PET-OMat-S (machine-learned potential) predicts that Ga4InAs3Sb2 (Imm2) has a bulk modulus of 49 GPa.

DFT-PBE gives AlCuNi (P3m1) a bulk modulus of 133 GPa.

SevenNet-0 (machine-learned potential) gives TiHfSrBaO6 (Pmm2) a bulk modulus of 135 GPa.

MACE-MPA-0 (machine-learned potential) predicts that Al4Ni3Pt (Cmmm) has a bulk modulus of 178 GPa.

DFT-PBEsol predicts that Ni5Fe2Mn (Cmmm) has a bulk modulus of 196 GPa.

MACE-MPA-0+D3(BJ) (machine-learned potential) predicts that Ga2InAl7P10 (Pm) has a bulk modulus of 94 GPa.

PET-MAD-S 1.6 (machine-learned potential) gives Al2InPAs2 (I-4m2) a bulk modulus of 67 GPa.

SevenNet-0 (machine-learned potential) predicts that InSc5Y2N8 (C222) has a bulk modulus of 190 GPa.

DFT-PBEsol gives PbSn3Se4 (Pm-3m) a bulk modulus of 57 GPa.

DFT-PBE gives CsRbAgInCl6 (F-43m) a bulk modulus of 26 GPa.

PET-OMat-S (machine-learned potential) gives WHfO4 (P21/c) a bulk modulus of 213 GPa.

PET-MAD-S 1.6+D3(BJ) (machine-learned potential) predicts that Ga7InSe8 (Pm) has a bulk modulus of 32 GPa.

In experiments on AgGaTe2 (I-42d), the bulk modulus is 35.7 GPa (chalcopyrite). WC predicts that chalcopyrite silver gallium ditelluride has a bulk modulus of 52 GPa.

PET-OMAD-S (machine-learned potential) gives TaInS2Se2 (P21/c) a bulk modulus of 76 GPa.

MACE-MPA-0 (machine-learned potential) gives Al2Ga4P3Sb2As (Cm) a bulk modulus of 70 GPa.

MACE-MPA-0 (machine-learned potential) predicts that ZrHfSiGeO8 (I-4m2) has a bulk modulus of 198 GPa.